{"formula": "thermal ALD of Ni2Al3 on Al-terminated Ni2Al3(10-11) from NiCp(NO), then AlH3(N(CH3)3)", "case": "doses: 10 Pa for 2 s then 100 Pa for 10 s, with 5 s purges", "xc": "a mean-field microkinetic model on r²SCAN+rVV10//rev-vdW-DF2 (worse than guessing on published processes)", "remark": "this model missed its lab check; growth from the precursor alone may be false; the model has no sink for the precursor's carbon, so any that stays limits growth; saturation is unsure, as dense layers rebuild the surface; the cycles deposit an excess of the co-reactant's metal, with solid Al2O3 favoured; the co-reactant alone keeps depositing its own metal", "net GPC (Al, 100 °C) [atoms/nm²]": 28, "net GPC (Ni, 100 °C) [atoms/nm²]": 0.00, "net GPC (Al, 200 °C) [atoms/nm²]": 15000, "net GPC (Ni, 200 °C) [atoms/nm²]": 0.00}